Calculated properties

Mg3W2Al18 (Fd-3m)
functional: r²SCAN
single-crystal elastic constant C11: 181 GPa
single-crystal elastic constant C12: 60.4 GPa
single-crystal elastic constant C44: 72.7 GPa

Ba4PtCu3 (Pmm2, no. 25)
functional: r²SCAN
single-crystal elastic constant C44: 12.1 GPa
single-crystal elastic constant C55: 13.9 GPa
single-crystal elastic constant C66: 12.6 GPa

BaAg(SeO4)2 (P-1, no. 2)
functional: r²SCAN
single-crystal elastic constant C44: 21.9 GPa
single-crystal elastic constant C55: 32.0 GPa
single-crystal elastic constant C66: 24.3 GPa
single-crystal elastic constant C14: -14.1 GPa
single-crystal elastic constant C15: -2.0 GPa
single-crystal elastic constant C16: 5.7 GPa

Dy3BeCrS7 (P6_3, no. 173)
functional: r²SCAN
single-crystal elastic constant C11: 111 GPa
single-crystal elastic constant C12: 27.2 GPa
single-crystal elastic constant C13: 40.6 GPa
single-crystal elastic constant C33: 128 GPa
single-crystal elastic constant C44: 46.7 GPa

A15 Mo3Ga
functional: r²SCAN
single-crystal elastic constant C11: 454 GPa
single-crystal elastic constant C12: 138 GPa
single-crystal elastic constant C44: 110 GPa

Ti5Ir4In (P4/mmm, no. 123)
functional: r²SCAN
single-crystal elastic constant C11: 352 GPa
single-crystal elastic constant C12: 85.6 GPa
single-crystal elastic constant C13: 118 GPa
single-crystal elastic constant C33: 289 GPa
single-crystal elastic constant C44: 77.8 GPa
single-crystal elastic constant C66: 67.0 GPa

Ni5SiSe2 (I4/mmm)
functional: r2SCAN+rVV10
single-crystal elastic constant C11: 189 GPa
single-crystal elastic constant C12: 41.2 GPa
single-crystal elastic constant C13: 29.8 GPa
single-crystal elastic constant C33: 66.8 GPa
single-crystal elastic constant C44: 33.6 GPa
single-crystal elastic constant C66: 80.8 GPa

BaBr2·2H2O (C2/c, no. 15)
functional: r²SCAN
single-crystal elastic constant C44: 15.0 GPa
single-crystal elastic constant C55: 15.6 GPa
single-crystal elastic constant C66: 15.7 GPa
single-crystal elastic constant C15: 8.3 GPa
single-crystal elastic constant C25: 2.0 GPa
single-crystal elastic constant C35: -6.7 GPa

C8H19AlCl2N2 (P21)
functional: r2SCAN+rVV10
single-crystal elastic constant C11: 23.3 GPa
single-crystal elastic constant C12: 4.8 GPa
single-crystal elastic constant C13: 3.6 GPa
single-crystal elastic constant C22: 13.6 GPa
single-crystal elastic constant C23: 8.1 GPa
single-crystal elastic constant C33: 13.7 GPa

Sc2Pt2Ga3Si (Cm, no. 8)
functional: r²SCAN
single-crystal elastic constant C44: 93.3 GPa
single-crystal elastic constant C55: 79.6 GPa
single-crystal elastic constant C66: 57.1 GPa
single-crystal elastic constant C15: 3.1 GPa
single-crystal elastic constant C25: 1.5 GPa
single-crystal elastic constant C35: 6.1 GPa

MnNb2Te4 (C2/m, no. 12)
functional: r²SCAN
single-crystal elastic constant C46: 0.3 GPa

Rb2SiOSe2 (C2/m)
functional: r2SCAN+rVV10
remark: elastically unstable
single-crystal elastic constant C46: -3.6 GPa

Ca6S5 (C2/m, no. 12)
functional: r2SCAN+rVV10
single-crystal elastic constant C11: 102 GPa
single-crystal elastic constant C12: 27.0 GPa
single-crystal elastic constant C13: 31.6 GPa
single-crystal elastic constant C22: 102 GPa
single-crystal elastic constant C23: 31.7 GPa
single-crystal elastic constant C33: 97.5 GPa

Sr2YNbO6 (C2/m, no. 12)
functional: r²SCAN
single-crystal elastic constant C11: 263 GPa
single-crystal elastic constant C12: 71.4 GPa
single-crystal elastic constant C13: 108 GPa
single-crystal elastic constant C22: 248 GPa
single-crystal elastic constant C23: 108 GPa
single-crystal elastic constant C33: 255 GPa

Ag3TeSe2 (P2_1/m, no. 11)
functional: r2SCAN+rVV10
single-crystal elastic constant C11: 51.7 GPa
single-crystal elastic constant C12: 43.3 GPa
single-crystal elastic constant C13: 23.5 GPa
single-crystal elastic constant C22: 84.3 GPa
single-crystal elastic constant C23: 30.5 GPa
single-crystal elastic constant C33: 65.3 GPa

C20H14O10Zn (P-1, no. 2)
functional: r2SCAN+rVV10
single-crystal elastic constant C24: 0.2 GPa
single-crystal elastic constant C25: -2.1 GPa
single-crystal elastic constant C26: -5.8 GPa
single-crystal elastic constant C34: 7.2 GPa
single-crystal elastic constant C35: -13.1 GPa
single-crystal elastic constant C36: -6.2 GPa

Tb2ReB6 (Pbam, no. 55)
functional: r²SCAN
single-crystal elastic constant C44: 202 GPa
single-crystal elastic constant C55: 206 GPa
single-crystal elastic constant C66: 193 GPa

BaAg2SiTeSe3 (P1, no. 1)
functional: r2SCAN+rVV10
single-crystal elastic constant C44: 16.8 GPa
single-crystal elastic constant C55: 14.7 GPa
single-crystal elastic constant C66: 17.8 GPa
single-crystal elastic constant C14: -4.2 GPa
single-crystal elastic constant C15: 7.2 GPa
single-crystal elastic constant C16: -7.0 GPa

CdCrO4 (Cmcm, no. 63)
functional: r²SCAN
single-crystal elastic constant C44: 25.1 GPa
single-crystal elastic constant C55: 36.0 GPa
single-crystal elastic constant C66: 21.4 GPa

C15 CuBe2
functional: r²SCAN
single-crystal elastic constant C11: 325 GPa
single-crystal elastic constant C12: 56.0 GPa
single-crystal elastic constant C44: 145 GPa

AgZn2AlO4 (I-42m, no. 121)
functional: r²SCAN
single-crystal elastic constant C11: 185 GPa
single-crystal elastic constant C12: 139 GPa
single-crystal elastic constant C13: 125 GPa
single-crystal elastic constant C33: 142 GPa
single-crystal elastic constant C44: 40.9 GPa
single-crystal elastic constant C66: 59.1 GPa

Nb2Te3 (P21/m)
functional: r²SCAN
single-crystal elastic constant C44: 46.5 GPa
single-crystal elastic constant C55: 33.0 GPa
single-crystal elastic constant C66: 26.8 GPa
single-crystal elastic constant C15: 29.8 GPa
single-crystal elastic constant C25: 8.5 GPa
single-crystal elastic constant C35: 17.0 GPa

La2Ni2Ge (Immm, no. 71)
functional: r²SCAN
single-crystal elastic constant C44: 17.0 GPa
single-crystal elastic constant C55: 23.1 GPa
single-crystal elastic constant C66: 37.1 GPa

Ta5Ru6Sb (Immm, no. 71)
functional: r²SCAN
single-crystal elastic constant C11: 382 GPa
single-crystal elastic constant C12: 176 GPa
single-crystal elastic constant C13: 218 GPa
single-crystal elastic constant C22: 408 GPa
single-crystal elastic constant C23: 199 GPa
single-crystal elastic constant C33: 375 GPa

CsLiLa2O4 (Cmcm, no. 63)
functional: r²SCAN
single-crystal elastic constant C11: 158 GPa
single-crystal elastic constant C12: 44.6 GPa
single-crystal elastic constant C13: 45.9 GPa
single-crystal elastic constant C22: 122 GPa
single-crystal elastic constant C23: 59.4 GPa
single-crystal elastic constant C33: 130 GPa

Ba2IrO6 (Fm-3m, no. 225)
functional: r²SCAN
single-crystal elastic constant C11: 88.1 GPa
single-crystal elastic constant C12: 51.8 GPa
single-crystal elastic constant C44: 28.0 GPa

Na4PuO4(OH)3·2H2O (P-1)
functional: r²SCAN
single-crystal elastic constant C44: 13.4 GPa
single-crystal elastic constant C55: 21.7 GPa
single-crystal elastic constant C66: 8.7 GPa
single-crystal elastic constant C14: -2.2 GPa
single-crystal elastic constant C15: 3.2 GPa
single-crystal elastic constant C16: -0.2 GPa

HfSe5 (Cmcm, no. 63)
functional: r2SCAN+rVV10
single-crystal elastic constant C11: 127 GPa
single-crystal elastic constant C12: 6.3 GPa
single-crystal elastic constant C13: 28.9 GPa
single-crystal elastic constant C22: 34.8 GPa
single-crystal elastic constant C23: 6.3 GPa
single-crystal elastic constant C33: 83.4 GPa

Sr2MgIn (Cmcm, no. 63)
functional: r²SCAN
single-crystal elastic constant C44: 28.0 GPa
single-crystal elastic constant C55: 9.3 GPa
single-crystal elastic constant C66: 13.2 GPa

Ca3Zr2TaN6 (C2/m, no. 12)
functional: r²SCAN
single-crystal elastic constant C11: 402 GPa
single-crystal elastic constant C12: 94.3 GPa
single-crystal elastic constant C13: 81.8 GPa
single-crystal elastic constant C22: 404 GPa
single-crystal elastic constant C23: 82.7 GPa
single-crystal elastic constant C33: 367 GPa

In4Se (I4/m, no. 87)
functional: r2SCAN+rVV10
remark: elastically unstable
single-crystal elastic constant C16: 1.6 GPa

TiBe3 (R-3m, no. 166)
functional: r²SCAN
single-crystal elastic constant C11: 276 GPa
single-crystal elastic constant C12: 66.0 GPa
single-crystal elastic constant C13: 47.7 GPa
single-crystal elastic constant C33: 288 GPa
single-crystal elastic constant C44: 133 GPa
single-crystal elastic constant C14: 4.3 GPa